Computed values

When gaseous Nb(OEt)4 (name: tetraethoxoniobium) is calculated with B2GP-PLYP-D3(BJ)//ωB97X-D3(BJ) (remark: not checked against measurements), the vertical ionization energy is 5.73 eV, the adiabatic ionization energy is 4.54 eV, the adiabatic electron affinity is 0.53 eV and the anion vertical detachment energy is 0.98 eV.
We ran ωB97M-V//ωB97X-D3(BJ) on gaseous IF5 (name: iodine pentafluoride) (remark: not checked against measurements) and found that its vertical ionization energy is 13.08 eV, its adiabatic ionization energy is 12.61 eV, its vertical electron affinity is 0.50 eV and its anion vertical detachment energy is 4.52 eV.
We ran r²SCAN-D4//ωB97X-D3(BJ) on gaseous ZnEt(OSiH3) (name: ethyl(siloxo)zinc) (remark: not checked against measurements) and found that its vertical ionization energy is 9.43 eV, its adiabatic ionization energy is 9.16 eV, its adiabatic electron affinity is 0.25 eV and its anion vertical detachment energy is 1.26 eV.
We ran PBE0-D3(BJ)//ωB97X-D3(BJ) on gaseous GaHBr2 (name: dibromohydridogallium) and found that its vertical ionization energy is 10.39 eV.
When gaseous Zn(NHMe) (name: (methylamido)zinc) is calculated with CCSD(T)//ωB97X-D3(BJ) (remark: not checked against measurements), the vertical ionization energy is 7.85 eV, the vertical electron affinity is 1.16 eV, the adiabatic electron affinity is 1.30 eV and the anion vertical detachment energy is 1.48 eV.
When gaseous CuCl(C2Me2) (name: (2-butyne)chlorocopper) is calculated with r²SCAN-D4//ωB97X-D3(BJ) (remark: not checked against measurements; the double hybrid and the other functionals disagree), the vertical ionization energy is 8.53 eV and the adiabatic ionization energy is 8.50 eV.
We ran r²SCAN-D4//ωB97X-D3(BJ) on gaseous AlMe3(py) (name: trimethyl(pyridine)aluminium) (remark: not checked against measurements) and found that its vertical ionization energy is 8.15 eV, its adiabatic ionization energy is 7.34 eV, its vertical electron affinity is 0.40 eV, its adiabatic electron affinity is 0.89 eV and its anion vertical detachment energy is 1.08 eV.
We ran ωB97M-V//ωB97X-D3(BJ) on gaseous Si(CF3)Cl2 (name: dichloro(trifluoromethyl)silicon) (remark: not checked against measurements) and found that its vertical ionization energy is 9.28 eV, its adiabatic ionization energy is 8.13 eV, its vertical electron affinity is 2.17 eV and its anion vertical detachment energy is 3.86 eV.
We ran PBE0-D3(BJ)//ωB97X-D3(BJ) on gaseous SiMe2(tBu) (name: (tert-butyl)dimethylsilicon) (remark: not checked against measurements) and found that its vertical ionization energy is 7.08 eV, its adiabatic ionization energy is 6.08 eV, its vertical electron affinity is 0.26 eV and its anion vertical detachment energy is 1.36 eV.
When gaseous Ir(allyl)(CO) (name: (allyl)(carbonyl)iridium) is calculated with PBE0-D3(BJ)//ωB97X-D3(BJ) (remark: not checked against measurements), the vertical ionization energy is 7.59 eV, the adiabatic ionization energy is 7.45 eV, the vertical electron affinity is 1.01 eV, the adiabatic electron affinity is 1.22 eV and the anion vertical detachment energy is 1.35 eV.
We ran r²SCAN-D4//ωB97X-D3(BJ) on gaseous HfCp(OH)2 (name: (cyclopentadienyl)dihydroxohafnium) (remark: not checked against measurements) and found that its vertical ionization energy is 6.05 eV, its adiabatic ionization energy is 5.95 eV, its adiabatic electron affinity is 0.06 eV and its anion vertical detachment energy is 0.55 eV.
We ran CCSD(T)//ωB97X-D3(BJ) on gaseous BH3(SMe2) (name: (dimethyl sulfide)trihydridoboron) (remark: not checked against measurements) and found that its vertical ionization energy is 10.26 eV and its adiabatic ionization energy is 9.20 eV.
We ran B2GP-PLYP-D3(BJ)//ωB97X-D3(BJ) on gaseous CuCp(C2Me2) (name: (2-butyne)(cyclopentadienyl)copper) (remark: not checked against measurements) and found that its vertical ionization energy is 7.04 eV and its adiabatic ionization energy is 6.99 eV.
When gaseous NF2Br (name: bromodifluoroamine) is calculated with CCSD(T)//ωB97X-D3(BJ), the vertical ionization energy is 11.53 eV.
When gaseous HfCl2(NH2)2 (name: diamidodichlorohafnium) is calculated with CCSD(T)//ωB97X-D3(BJ) (remark: not checked against measurements), the vertical ionization energy is 9.97 eV, the adiabatic ionization energy is 9.24 eV, the adiabatic electron affinity is 0.27 eV and the anion vertical detachment energy is 1.71 eV.
We ran B2GP-PLYP-D3(BJ)//ωB97X-D3(BJ) on gaseous WCl4Br (name: bromotetrachlorotungsten) (remark: not checked against measurements) and found that its vertical ionization energy is 8.35 eV, its adiabatic ionization energy is 8.30 eV, its vertical electron affinity is 3.00 eV, its adiabatic electron affinity is 3.29 eV and its anion vertical detachment energy is 3.46 eV.